First-principles data

crystal	space group	case	functional	remark	result	experimental value
BiPd	P63/mmc	-	WC	-	mean density of states in a window of roughly ±0.2 eV centred on E_F 0.485 states/eV per atom; ⟨v_F⟩ 8.601 10⁵ m/s	-
PtCu4	-	(001) film, about 13 Å thick ({110} on the underlying cubic axes)	WC	-	work function φ 4.19 eV	-
GST-124 (GeSb2Te4)	R3m	two-dimensional (2D) nanosheet, 2-layer slab	HSE06	doubtful: the step to a band edge, which was taken from another method's bands, may not hold here	calculated E_g 0.00 eV	-
LaNiZn	P-62m	(10-10) face, film thickness 6.2 Å	r2SCAN+rVV10	-	work function φ 2.74 eV	-
LiZn	Pm-3m	(1 1 0) face, film thickness 4.3 Å	PBEsol	-	mean NN distance 2.626 Å; geometric slab thickness excluding atomic radii 3.271 Å; minimum atomic pair distance r_min 2.510 Å	-
HfCoNiSi2	P4/nmm	-	PBEsol	-	V/N 13.1 A^3/atom	-
ordered PdGe0.5Si0.5	Pmc21	(0 1 0) face, film thickness 12.3 Å	PBEsol	-	work function φ 4.36 eV	-
Pb3C2Ge	P3m1	-	PBE	-	V/N 23.6 A^3/atom	-
RuNbO4	Cmmm	(010) surface, 9.9 Å film	PBE	-	mean density of states in a window of roughly ±0.2 eV centred on E_F 0.725 states/eV per atom	-
ordered Sn0.25Ge0.25Si0.5O2	C2	substitutional Fe on the Ge site, 1-in-4 replacement	optB88-vdW	-	net spin magnetisation per cell 4 Bohr magnetons; largest on-site spin moment 3.046 Bohr magnetons	-
Co4Mn3WP4	Pm	-	PBE	-	magnetic moment 0.84 μB per atom	-
LiAgTa2O6	R32	-	r2SCAN	-	electron effective mass m* 0.61 m0	-
ordered Hf0.5Zr0.25Ti0.25Se2	P-3m1	substitutional Bi on the Se site (site 3 of 4), doped with 12.5% bismuth	r2SCAN+D3(BJ)	-	lattice constant a 3.674 Å; lattice parameter c 25.54 Å; doped-site bond distance d_avg, averaged over the 3 nearest neighbours 3.148 Å; change in cell volume per atom 1.969 %	-
ZnMn2S4	I41/amd	-	PW91	-	mean density of states in a window of roughly ±0.4 eV centred on E_F 0.547 states/eV per atom; spin polarization near the Fermi level -69.97 %; largest on-site spin moment 2.029 Bohr magnetons	-
CaYScTe2Se2	P2/m	-	RPBE	-	enthalpy of formation -1.60 eV atom⁻¹	-
MoPBr	-	two-dimensional (2D) nanosheet	HSE06	doubtful	VBM depth below vacuum 3.83 eV	-
columbium (Nb)	-	(0 0 1) face, film thickness 4.9 Å	WC	-	mean density of states in a window of roughly ±0.2 eV centred on E_F 0.921 states/eV per atom	-
HfZrTiN3	Imm2	(0 1 0) face, film thickness 4.4 Å	PBEsol	-	mean density of states in a window of roughly ±0.2 eV centred on E_F 0.533 states/eV per atom	-
IrPt	Pmmn	-	PBE	-	mean density of states in a window of roughly ±0.4 eV centred on E_F 1.162 states/eV per atom	-
InGa2Al3Te6	-	neutral Al antisite on the Ga site in a sheet, 36-atom host supercell	HSEsol	doubtful	electron affinity (EA) 3.25 eV	-
elemental ruthenium (Ru)	-	(0001) face, film thickness 4.2 Å	PBE	-	mean density of states in a window of roughly ±0.2 eV centred on E_F 1.210 states/eV per atom	-
SrPbTi2O6	Pmm2	-	r2SCAN	-	lattice constant a 3.895 Å; cell length b 7.807 Å; lattice parameter c 4.067 Å	-
MoReNi4	C2/m	(1 0 0) face, film thickness 7.6 Å	PBEsol	-	mean density of states in a window of roughly ±0.2 eV centred on E_F 1.098 states/eV per atom	-
N-melilite La2Si3N4O3	-	(1 0 0) face, film thickness 7.8 Å	WC	doubtful: it includes the strain energy of another functional's geometry	surface energy γ 2.21 J m-2	-
Cs2SnF6	P-3m1	(11-20) surface, 9.4 Å film	PBEsol	-	electron affinity (EA) 2.83 eV	-
WMo2S3Se3	Cm	two-dimensional (2D) nanosheet, layer count 1	SevenNet-l3i5+D3(BJ) (machine-learned potential)	-	enthalpy of formation -0.72 eV atom⁻¹	-
Ge4Si3C	P3m1	Mn substituting for Si (site 1 of 3), 16.7% Mn	LDA	-	mean density of states in a window of roughly ±0.4 eV centred on E_F 0.492 states/eV per atom; net spin magnetisation per cell 0.001 Bohr magnetons; largest on-site spin moment 0.001 Bohr magnetons; spin polarization near the Fermi level -10.01 %	-
beta-Zn2V2O7	C2/m	(110) surface, 5.0 Å film	LDA+U	-	VBM depth below vacuum 7.82 eV	-
Ti2HfCN2	Cm	neutral N monovacancy (next to 3 Hf and 3 Ti), 24-atom supercell at -1.5% equibiaxial strain parallel to (11-20), pure elements as reservoirs	PBEsol	-	defect formation energy 3.08 eV	-
H4NiPdS2O10	P-1	-	MACE-MPA-0 (machine-learned potential)	-	V/N 11.1 A^3/atom	-
NiAs-type CrTe	P63/mmc	-	PBEsol	-	lattice constant a 4.057 Å; lattice parameter c 6.040 Å; crystal density 6.929 g/cc; mean NN distance 2.787 Å; minimum atomic pair distance r_min 2.787 Å	a = 3.989, c = 6.224 Å (hexagonal pyrrhotite structure)
O3-type sodium cobalt oxide	-	(11-20) face, film thickness 5.9 Å	PW91	-	VBM depth below vacuum 3.44 eV	-